DFT results

DFT (PBEsol) run on Fe5Sn (space group P-3m1, #164) finished: lattice parameter along the a axis = 4.085 Å, length of lattice vector c = 5.150 Å, density = 8.878 g/cm³, average nearest-neighbour interatomic distance = 2.423 Å
r2SCAN meta-GGA run on CuGeSiP3 (space group Cm, #8), -2.25% biaxial strain in the (100) plane finished: lattice parameter along the a axis = 6.568 Å, b lattice parameter = 10.96 Å, length of lattice vector c = 6.314 Å, density = 3.977 g/cm³, average nearest-neighbour interatomic distance = 2.220 Å, d_min(Ge–first shell) = 2.250 Å